Computed values

We ran LAK on r2SCAN geometries on β-Ga2O3 (C2/m) with V on 4.17% of the Ga sites (1.6×10²¹ cm⁻³) (periodic array of neutral dopants, site beside 6 O, at the undoped r2SCAN lattice, site symmetry m, no spin-orbit coupling) (remark: not checked against measurements) and found that its mean energy of the lowest majority-spin V d level in the conduction band above the valence band edge is 3.62 eV, its low-energy edge of the first majority-spin vanadium d level in the conduction band, referenced to the valence band top is 3.56 eV, its top of the lowest V d level for majority spin inside the conduction band, VBM-referenced is 3.65 eV, its filling fraction of the lowest majority-spin V d level resonant with the conduction band is 0.0 % and its share on V of the lowest majority-spin V d level in the conduction band is 86 %.